Computed values

Q: What does rev-vdW-DF2 give for the band of the bend of CH bonded to two C and W (mixed with the bend of CH bonded to two C and three W; C-C stretch of CH bonded to two C and W; the higher in wavenumber of 2 such; one mode per cell) at the reacting site after the step RuCp2 → Ru(C5H5)* + C5H5* on clean W(110) (1.1 nm² cell) (remark: not checked against measurements; the product may have lower forms)?
A: The surface-normal component of the infrared intensity per cell is 0.2 km/mol.